Crystal & Space group & Case & Method & Remark & Result \\
\hline
tetragonal (P42/nmc) ZrO2 with Al on 12.5% of the cation sites and compensating vacancies on 3.12% of the O sites, with the dopants filling adjacent cation planes in turn, normal to the polar phase's a axis & - & Zr28Al4O62 supercell, zero stress & r2SCAN+rVV10 & - & average dynamical charge of Al, Born (transverse) 3.25 e; average dynamical charge of Zr, Born (transverse) 5.29 e; average dynamical charge of O, Born (transverse) -2.60 e \\
amorphous InGaZnO4 with 6.9 OH per nm² & - & Al atom (in C2H6Al; bonded to 2 C, and to 2 O of the surface) of the adsorbed product of the step O-H* + AlMe3 → O-AlMe2* + CH4, coverage 0.86 per nm² & r2SCAN on r2SCAN+rVV10 geometries & one small patch, and a learned potential made the glass; the surface is metastable, as it has a lower form; the product may have lower forms & ground-state q_Bader(Al) 2.37 e; Bader charge of Al with the core hole (hole charge included) 2.58 e; number of electrons gained by the adsorbate on core-hole formation from Bader analysis, which overestimates the charge transfer 0.25 \\
amorphous La2Si2O7 & - & reaction La-O + H2O → La-OH + H-O of one molecule with one La-O bond, mean over 3 typical bonds & r2SCAN on r2SCAN+rVV10 geometries & barely checked against measurements; a learned potential made the glass; probably about 0.2 eV too low, to judge by coupled cluster on molecules; the search is unsure in glasses with a metal; many such bonds gave no path; at some sites the attacked bond doesn't fully break; at some sites a higher saddle may lie on the way & ETS (vs. free gas + empty glass) 0.47 eV \\
Pd3Si & Pnma & - & r2SCAN+rVV10//rev-vdW-DF2 & counts from a falsely ferromagnetic state of an element & heat of formation at 298 K from harmonic phonons -0.610 eV atom⁻¹ \\
CuAu-ordered Ga0.5Al0.5As & P-4m2, tetragonal & Er-for-Al substitution (ErAl), chemically ordered alloy, growth conditions giving the lowest formation energy, Δμ(Er) = -2.62 eV, Δμ(Al) = -0.34 eV with respect to elemental Er and Al & r2SCAN with HSE06 band edges & the defect may not keep this charge in a larger cell; the guest's 4f shell is frozen; not checked against measurements & formation energy at the VBM for charge state -1 4.56 eV \\
gas-phase reaction GaI2 → GaI + I & - & - & ωB97M-V//PBE0-D3(BJ) & not checked against measurements & bond dissociation enthalpy (BDE) at 298 K 86.3 kJ/mol; reaction Gibbs free energy at 298 K and 1 bar 56 kJ/mol; reaction Gibbs free energy at 500 K and 1 bar 34 kJ/mol; reaction Gibbs free energy at 700 K and 1 bar 13 kJ/mol \\
the reaction Mo(N(CH3)2)2* + H* → Mo(N(CH3)2)* + HN(CH3)2* on Si-terminated Mo5Si3(110) & - & - & harmonic transition-state theory on r2SCAN+rVV10//rev-vdW-DF2 & the same calculation in rev-vdW-DF2 missed its lab check on barriers; the saddle is only one stage's, and another may be higher; DFT didn't follow the whole path & log10(kf/s⁻¹) at 200 °C, per site at unit coverages 1.4; log10(kf/s⁻¹) at 300 °C, per site at unit coverages 3.6; log10(kf/s⁻¹) at 400 °C, per site at unit coverages 5.1; log10 of the site-normalized backward rate constant in s⁻¹ at unit coverages, 300 °C 6.8 \\
reaction Ti(cyclo[CCHCHCHCH])(Cp)* → Ti(Cp)* + cyclo[CCHCHCHCH]* on Si-terminated TiSi(210) (axes b < c < a) & - & - & RPBE//rev-vdW-DF2 & this method puts whole depositions too far uphill & reaction energy E_rxn, non-interacting separate adsorbates -0.05 eV \\